Relaxed structures from a DFT study of the gas-phase protolysis HfF4 + (CH3)3CNH2 → Hf((CH3)3CNH)F3 + HF

They can include metastable forms and fragments. Learned potentials proposed many of the starting structures.

A free molecule (4 C, 3 F, 10 H, 1 Hf and 1 N atoms, singlet), relaxed in ωB97X-D3(BJ):
19
pbc="F F F"
Hf 1.818 1.679 0.523
C -1.913 -0.041 0.152
H -2.283 -0.304 1.157
H -2.077 1.037 -0.001
H -2.515 -0.595 -0.586
C -0.424 -0.381 0.022
C 0.088 0.037 -1.363
H 1.16 -0.205 -1.482
H -0.07 1.116 -1.537
H -0.445 -0.496 -2.165
C -0.199 -1.884 0.229
H -0.766 -2.478 -0.506
H -0.528 -2.188 1.236
H 0.869 -2.131 0.131
N 0.353 0.382 1.012
H 0.069 0.172 1.962
F 3.243 0.798 -0.425
F 1.148 3.132 -0.546
F 2.471 2.353 2.187

The reactants' complex (4 C, 4 F, 11 H, 1 Hf and 1 N atoms, singlet), relaxed in ωB97X-D3(BJ):
21
pbc="F F F"
Hf 2.228 1.505 0.402
F 1.02 2.827 -0.325
F 3.87 2.481 0.181
F 2.275 1.309 2.323
F 2.66 -0.045 -0.661
C 0.027 -1.81 -0.076
H 1.08 -1.736 -0.383
H -0.019 -2.259 0.93
H -0.491 -2.49 -0.769
C -0.647 -0.437 -0.093
C -2.103 -0.551 0.376
H -2.599 0.434 0.37
H -2.158 -0.962 1.398
H -2.673 -1.219 -0.288
C -0.584 0.192 -1.486
H -0.98 1.219 -1.477
H -1.181 -0.401 -2.195
H 0.451 0.22 -1.86
N 0.103 0.453 0.852
H -0.466 1.281 1.026
H 0.186 -0.01 1.755
